coincidence interface of Ru(0001) with N-terminated wurtzite AlN(000-1), near-coincidence 4:3 cell, rotated through 30°, AlN layer under 0.5% and 0.5% in-plane strain
functional: r²SCAN
remark: an idealized interface
lowest formation energy of an interfacial Ru vacancy (against bulk Ru): 1.07 eV
lowest formation energy of an interfacial Ru interstitial (against bulk Ru): 5.45 eV

amorphous In-Ga-Zn-O (In:Ga:Zn = 1:1:4), O atom (bonded to 4 Zn; to 3 Zn without the defect; 2.82 Å from the defect) at an O vacancy holding one H (charge -1; as H on metal; the missing O was bonded to 1 In and 3 Zn; nearest metals Zn at 1.6 Å, Zn at 1.8 Å, In at 2.0 Å, Zn at 2.1 Å and Zn at 3.5 Å)
functional: LAK on r²SCAN geometries
remark: such values missed their lab check; a learned potential made the glass; it may ionize in a larger cell; metals trap two of the electrons, and in HSE06 such forms are almost never as stable as charge +1
quadrupole coupling C_Q of ¹⁷O: 2.20 MHz

Rh (Fm-3m), H migration by the interstitial mechanism, path: the lowest for long-range travel
functional: PBEsol
remark: this method missed its lab check
migration barrier at a hydrostatic volume change of -1.5%: 0.518 eV
migration barrier at a hydrostatic volume change of +1.5%: 0.451 eV
migration barrier at -2% biaxial strain in the (111) plane in the most favourable orientation: 0.505 eV
migration barrier at +2% biaxial strain in the (111) plane in the most favourable orientation: 0.333 eV
migration barrier at -1% strain under uniaxial stress along [100] in the most favourable orientation: 0.492 eV
migration barrier at +1% strain under uniaxial stress along [100] in the most favourable orientation: 0.475 eV

wurtzite AlN doped with 83.3% Ga on the cation sites, zero stress, one Ga40Al8N48 special quasirandom structure (SQS)
functional: HSE06
static permittivity perpendicular to c (at fixed strain): 8.99
static permittivity along c (at fixed strain): 10.04

the gas-phase abstraction Ga(C2H5)3 + H → Ga(CH3CH)(C2H5)2 + H2
functional: ωB97M-V//ωB97X-D3(BJ)
Eckart tunneling factor at the highest transition state (100 °C): 3.4
Eckart tunneling factor at the highest transition state (200 °C): 2.1
Eckart tunneling factor at the highest transition state (300 °C): 1.7
Eckart tunneling factor at the highest transition state (400 °C): 1.5

reduced-density amorphous InGaZnO4 (ρ = 4.75 g cm⁻³), O atom (bonded to 2 In and 1 Zn; 2.96 Å from the defect) at an O vacancy (charge +2; the missing O was bonded to 2 In and 1 Ga; nearest metals Ga at 2.0 Å, In at 2.4 Å, Zn at 2.8 Å, Ga at 2.8 Å and In at 2.8 Å)
functional: LAK on r²SCAN geometries
remark: such values missed their lab check; a learned potential made the glass; includes a lasting rearrangement of the glass
quadrupole coupling C_Q of ¹⁷O: 4.24 MHz

NH on S's site in free-standing monolayer 1T-HfS2
functional: r²SCAN+rVV10
remark: not checked against measurements
formation energy when neutral (from N2 gas, H2 gas and α-S): 0.01 eV

clean Ir(111) surface, Si atom (in Cl2Si; bonded to 2 Cl, and to 3 Ir of the surface) of reacted SiH2Cl2 (split into Cl2Si (on Ir) and 2 × H (on Ir)), adsorbate coverage of 0.98 per nm²
functional: RPBE ΔSCF on r²SCAN+rVV10 geometries
remark: its lab check passed, but had no case like this; other products may be lower
core-level Si 2p3/2 binding energy (from the Fermi level, calibrated to one measured line): 100.64 eV

one antimony atom on a free-standing graphene sheet with a single carbon vacancy
functional: RPBE on r²SCAN+rVV10 geometries
remark: not checked against measurements
barrier to pass through the sheet from where it lands: 5.74 eV

wurtzite GaN (P63mc), vacancy of N, net spin 0 μB at charge +3 and 1 μB at charge +2
functional: HISS
remark: one charge is never the lowest (negative U); this method missed its lab check
transition level above valence band (+3/+2): 0.93 eV
transition level below conduction band (+3/+2): 3.13 eV

reaction Mo((CH3)3CN)2(N(CH3)2)2* → Mo((CH3)3CN)2(N(CH3)2)* + N(CH3)2* on Mo(110) precovered with 3.4 N(CH3)2 per nm², 1.75 nm² surface supercell
functional: optB88-vdW//rev-vdW-DF2
remark: the same calculation in rev-vdW-DF2 missed its lab check on clean surfaces' barriers; it binds differently on the clean surface
energy of the transition state less that on the clean surface, both relative to the gas: 4.22 eV

the reaction cyclo[CCH(O)CHCCHCH]* → CHCCHCHCCHO* on W(110)
functional: harmonic transition-state theory on optB88-vdW//rev-vdW-DF2
remark: the same calculation in rev-vdW-DF2 missed its lab check on barriers
log10 of the forward rate constant in s⁻¹ (200 °C): 10.7
log10 of the forward rate constant in s⁻¹ (300 °C): 11.2
log10 of the forward rate constant in s⁻¹ (400 °C): 11.6
log10 of the backward rate constant in s⁻¹ (300 °C): -4.6

amorphous InGaO_x (In/Ga = 2/1), In atom (with a share of the trapped electrons; neighbours O at 2.16, 2.16, 2.22 and 2.24 Å; nearest metal Ga at 2.92 Å; 2.13 Å from the defect) at an O vacancy (charge 0; the missing O was bonded to 1 In and 2 Ga; nearest metals Ga at 2.0 Å, In at 2.1 Å, Ga at 2.3 Å, In at 2.4 Å and In at 3.2 Å)
functional: r²SCAN
remark: not checked against measurements; a learned potential made the glass; with the core hole its sign may differ
initial-state In 1s binding-energy shift (relative to its element's mean in the defect-free film): 0.36 eV
initial-state In 1s binding-energy shift (relative to the same atom without the defect): 0.64 eV

amorphous In-Ga-Zn-O (In:Ga:Zn = 1:3:6), O atom (neighbours Ga at 1.76 Å (which has 3 O), In at 2.08 Å (5 O), Zn at 2.11 Å (4 O); 3.23 Å from the defect) at an O vacancy (charge +2; the missing O was bonded to 2 Ga and 2 Zn; nearest metals Zn at 2.4 Å, Ga at 2.4 Å, Zn at 2.5 Å, Ga at 3.0 Å and Zn at 3.1 Å)
functional: HSE06 on r²SCAN geometries
remark: such values missed their lab check; a learned potential made the glass
quadrupole coupling C_Q of ¹⁷O: 4.56 MHz
field-gradient asymmetry η: 0.75

4H-SiC(0001), with one H on each top Si atom, after adsorbing 12.2 O per nm², reaction 1/2 O2(g) → O(surface), surface unit cell of 0.98 nm²
functional: rev-vdW-DF2//r²SCAN+rVV10
remark: r2SCAN+rVV10 missed its lab check on metals; a rebuilt layer, which a real surface needn't reach; on the hexagonally stacked one of this polytype's two terraces
mean reaction energy (from zero up to this coverage): -4.23 eV
mean reaction energy (from 6.1 per nm² up to this coverage): -4.81 eV

bare monoclinic HfO2(-111), reaction ZrCl4 → ZrCl3* + Cl* (dissociative adsorption), 1.31 nm² cell
functional: ωB97M-V//r²SCAN+rVV10
remark: r2SCAN+rVV10 missed its lab check on barriers
activation barrier (from the adsorbed state): 0.47 eV
transition-state energy (relative to the separated reactants): -3.22 eV
reverse barrier: 0.19 eV

gas-phase reaction Al(CH3)3 + Si(OH)(NH2)3 → Al(OSi(NH2)3)(CH3)2 + CH4, second reactant: a molecular model of a silanol on nitride; surface modeled: silicon nitride
functional: CCSD(T)//ωB97X-D3(BJ)
remark: not checked against measurements; the new group bends back onto the metal, which a surface may not allow
reaction enthalpy at 298 K: -211.0 kJ/mol

α-cristobalite SiO2(101) at a single-silanol coverage of 4.9 groups/nm², etch step (*O)3ZrF + HCl(g) → (*O)2ZrClF···*OH (HCl adding across the Zr-O back bond; Zr in place of the reacting Si atom), 1.63 nm² supercell
functional: rev-vdW-DF2//r²SCAN+rVV10
remark: not checked against measurements; a lower adsorbed state, with the proton already passed, may exist
adsorption energy before reaction (negative if bound): -0.42 eV

wurtzite GaN with Lu on 8.33% of the cation sites, (0001) film at +3% biaxial strain, one quasi-random Ga44Lu4N48 cell, uniform polarization reversal through the layered hexagonal structure
functional: PBEsol
remark: the same calculation in r2SCAN+rVV10 missed its lab check; real films switch at far lower fields
intrinsic coercive field from the path's steepest slope (forward): 29.1 MV/cm
intrinsic coercive field from the path's steepest slope (backward): 29.1 MV/cm

gas-phase ion-pair formation e⁻ + PH2(NMe2) → PH2⁻ + NMe2⁺ + e⁻
functional: r²SCAN-D4//ωB97X-D3(BJ)
remark: not checked against measurements; a ground state's spin is unsure; the ion is taken intact, though it has a lower isomer
thermochemical threshold energy at 0 K: 9.96 eV

solid Al(C16H27N2)(Me)2 (C16H27N2 has SMILES CC(C)(C)C[N-]c1ccccc1NCC(C)(C)C), molecular crystal, space group P-1, 2 formula units per primitive cell
functional: rev-vdW-DF2
remark: this method missed its lab check on differences between like compounds; this functional's sublimation energies depend on the pseudopotentials
static sublimation energy (no vibrations): 132.2 kJ/mol
sublimation enthalpy at 298 K (estimated as the static energy minus 2RT): 127.3 kJ/mol
energy to separate the crystal into unrelaxed molecules: 137.1 kJ/mol
energy change of a free molecule on relaxing from its shape in the crystal: -4.9 kJ/mol

AbA/BcB/AbA/BaB-stacked 4L MoSe2, stacking listed bottom to top, anions in uppercase
functional: LDA
remark: not checked against measurements
spacing between the facing atomic planes of layers 1 and 2 (from the bottom): 3.041 Å
spacing between the facing atomic planes of layers 2 and 3 (from the bottom): 3.048 Å
spacing between the facing atomic planes of layers 3 and 4 (from the bottom): 3.047 Å

SiHMe3 adsorbed on Si(100)-(2×1), with one F on each dimer atom, coverage 0.85 per nm², reacted: split into SiC3H9F (with F from the surface, unbound) and H (on Si), 1 Si-H bond opened
functional: r²SCAN+rVV10
remark: not checked against measurements; other products may be lower
reactive adsorption energy from the gas (negative if exothermic): -1.10 eV

lanthanum-doped Hf0.5Zr0.5O2 in the polar Pca2_1 phase, La on 6.25% of cation sites with compensating V_O on 1.56% of O sites, (111) film, in-plane biaxial strain +2%, a single quasi-random Hf15Zr15La2O63 configuration
functional: r²SCAN
remark: not checked against measurements
lattice constant a: 5.342 Å
lattice constant b: 5.123 Å
lattice constant c: 5.155 Å

orthorhombic Ni2Si (Pnma), isolated [010] nanowire with a diameter of 0.57 nm, made, 9 atoms/cell, cell formula Ni6Si3
functional: r²SCAN
remark: not checked against measurements
excess energy over the bulk crystal (0 K): 1.123 eV/atom
excess energy per nominal surface area (0 K): 2.42 J/m²

dissociative electron attachment to gas-phase GeH2(OH)2 producing GeH2(OH)⁻ and OH
functional: PBE0-D3(BJ)//ωB97X-D3(BJ)
remark: not checked against measurements
thermochemical threshold energy at 0 K: 2.67 eV

excess Ag atom in non-crystalline As2Se3, charge state q = 0, lowest-energy site per supercell, averaged over supercells
functional: r²SCAN
remark: a learned potential made the glass; charge or spin leaves the guest in some cells; the guest binds to a flaw of the glass in some cells
Bader charge of Ag: 0.34 e
net spin moment: 1 μB

monoclinic ordered In0.125Al0.875N (Cm), substitutional molybdenum impurity at the aluminum site (MoAl), ordered compound, not a random alloy, Wyckoff site 4b, 4 × N at d_avg = 1.90 Å
functional: HSE06
distance from the Mo atom to its nearest neighbour, N (charge 0): 2.03 Å
displacement of the Mo atom from the lattice site (charge 0): 0.10 Å
distance from the Mo atom to its nearest neighbour, N (charge -1): 2.10 Å
displacement of the Mo atom from the lattice site (charge -1): 0.11 Å

adsorbed HCl on β-Si3N4(0001) with surface densities of 6.0 nm⁻² NH2 and 6.0 nm⁻² NH, coverage 0.67 per nm², reacted: split into Cl (unbound) and H (on N), 1 Cl-H bond opened
functional: HSE06-D3//r²SCAN+rVV10
remark: not checked against measurements; other products may be lower
reactive adsorption energy from the gas (negative if exothermic): -1.08 eV

single Ru adatom on Cu(111) with Pd in a quarter of its top layer
functional: PBEsol
remark: the same calculation in r2SCAN+rVV10 missed its lab check on metal adatoms; the added element's arrangement is assumed
adsorption energy from the free atom (negative if bound): -3.889 eV

reaction HfCl3(OH)(g) + e⁻ → HfCl3(g) + OH⁻(g)
functional: B2GP-PLYP-D3(BJ)//ωB97X-D3(BJ)
remark: not checked against measurements
thermochemical threshold energy at 0 K: 4.07 eV

aqueous cleavage of the Si-O bond of SiF3-OSO2OH (a cluster model of SiO2 in sulfuric acid) by HF2⁻, 3 additional explicit water molecules, 1 M etchant, associative mechanism
functional: r²SCAN-D4/SMD//B3LYP-D4
remark: this method missed its lab check
Gibbs energy barrier at 25 °C (largest rise from the reactants or any minimum reached first): 19.0 kJ/mol
log10 of the Eyring rate per bond in s⁻¹ (25 °C, 1 mol/L of etchant): 9.5